Calculated properties

| formula | space group | method | Debye temperature from elastic constants [K] |
|---|---|---|---|
| Cd2AlPO2 | Cmc21 | DFT (PBEsol) | 280.0 |
| trigonal CuNiPb$_2$ | P$\bar{3}$m1 | DFT (PBEsol) | 214.7 |
| Rb2Mg2AsSb | P4mm | optPBE-vdW | 211.2 |
| orthorhombic AsIn$_3$NP | Imm2 | PET-OMAD-S (machine-learned potential) | 272.5 |
| rhombohedral Cl$_6$CsV | R$\bar{3}$ | DFT-LDA | 190.1 |
| rhombohedral BeCs$_4$Sb$_2$ | R$\bar{3}$m | HSE06 hybrid DFT | 100.6 |
| TlCaRhI6 | P312 | DFT (PBEsol) | 96.83 |
| orthorhombic Al$_4$PtRu$_3$ | Pmmm | DFT (PBEsol) | 487.3 |